| compound | symmetry | system | method | remark | result | measured |
|---|---|---|---|---|---|---|
| InSbS3 | Cmc21 | - | SevenNet-l3i5+D3(BJ) (machine-learned potential) | without LO-TO splitting | top zone-centre optical mode 311 1/cm | - |
| Co2AlGe | Fm-3m | - | WC | - | calculated bandgap 0.00 eV | - |
| Li2HgGeS2Se2 | Fmm2 | +2% biaxial strain in the (001) plane, other dimensions held | evGW0@r2SCAN | - | calculated bandgap 2.50 eV | - |
| rutile SnO2 | P42/mnm | - | GLLB-SC | - | CBM effective mass 0.25 m_e | electron mass = 0.3 m_e (density-of-states) |